Calculated properties

HSE06 predicts that ordered Ba<sub>0.5</sub>Sr<sub>0.5</sub>O (P4/mmm) has a calculated minimum direct band gap of 3.61 eV, a calculated band-gap energy (incl. SOC) of 3.47 eV and a calculated direct gap E<sub>g</sub>,dir with spin-orbit coupling included of 3.49 eV.
r2SCAN+rVV10 predicts that C26H36Cd2N2S6 (P-1) has a calculated minimum direct band gap of 2.88 eV.